compound; space group; case; functional; remark; result
Sr4Ag3AuBi4 intermetallic; P-43m; -; AM05; -; "G_H 20.62 GPa; VRH-averaged elastic modulus E 53.51 GPa; frequency of the highest optical mode at Γ in the computed cell 140.0 cm^-1; ΔH_mix relative to SrAuBi (F-43m) and SrAgBi (F-43m) 1.600 meV per atom; isotropic Poisson ratio (VRH) 0.297; polycrystalline P-wave velocity 3.011 km s⁻¹"
Ga3AlP2As2; Amm2; neutral O interstitial, 32-atom cell; DFT-HSE06; -; "theoretical largest spacing between adjacent energy levels near the Fermi level 2.030 eV; theoretical energy gap between occupied and unoccupied states 2.030 eV"
Ag3Sn; I4/mmm; neutral Ag vacancy (site 1 of 2), 32-atom cell; DFT-HSE06; -; density of states within about 0.4 eV of the Fermi energy 0.226 states/eV per atom
Ca2Ni4PAs3; C222; antimony incorporated on the arsenic sublattice (4-fold site), 1 out of 9; DFT-r2SCAN; -; "unit-cell edge length a 5.782 Å; lattice parameter b 5.808 Å; lattice parameter c 9.544 Å; mean dopant-site bond length (CN = 4) 2.431 Å; volumetric strain based on volume per atom 1.837 %"
Sn3AsTe2; C2/m; -; DFT-PBEsol; -; K_0 53 GPa
HfZrPt2AlBi; I-4; -; vdW-DF; doubtful: it includes the strain energy of another functional's geometry; ΔH_mix relative to Zr2Pt2AlBi (I-42d) and Hf2Pt2AlBi (I-42d) -0.455 meV per atom
La4Y2O9 (lanthanum yttrium oxide); Cm; neutral oxygen vacancy (site 9 of 9), 30-atom supercell, elemental reference states; DFT-r2SCAN; -; energy of formation 6.58 eV
AgCd2GaO4; I-42m; (100) surface, 10.2 Å film; r2SCAN+D3(BJ); -; electron affinity χ 6.09 eV
PdPtSb2 (palladium platinum antimonide); P-3m1; (10-10) surface, slab thickness = 7.1 Å; PET-OMat-S (machine-learned potential); -; specific surface energy 0.56 J m⁻²
Y2Cu2Ga intermetallic; C2/c; -; DFT-r2SCAN; -; smallest interatomic separation 2.459 Å
NiZnGa intermetallic; Pmmm; neutral nickel vacancy, 36-atom supercell, elemental reference states; SevenNet-0 (machine-learned potential); -; energy of formation 0.94 eV
ScMo2Al4 intermetallic; I4/mmm; neutral carbon in an interstitial position, periodic cell with 28 atoms; DFT-r2SCAN; -; largest displacement magnitude among host-lattice atoms 0.510 Å
HfTaNb6 intermetallic; Amm2; -; PET-OMat-S (machine-learned potential); -; K_0 154 GPa
Cu2HgGeSe2Te2; C2; I substituting for Te, 1 in 8; r2SCAN+SOC; -; density of states within about 0.4 eV of the Fermi energy 0.143 states/eV per atom
NiCo2S4 (nickel cobalt sulfide); Fd-3m; neutral nickel vacancy, periodic cell with 28 atoms; DFT-r2SCAN; -; "mean outward NN displacement Δr around the defect 0.026 Å; largest displacement magnitude among host-lattice atoms 0.032 Å"
Zr2TaGe2 (zirconium tantalum germanide); P4/mbm; (100) surface, slab thickness = 6.9 Å; DFT-r2SCAN; -; density of states within about 0.2 eV of the Fermi energy 0.911 states/eV per atom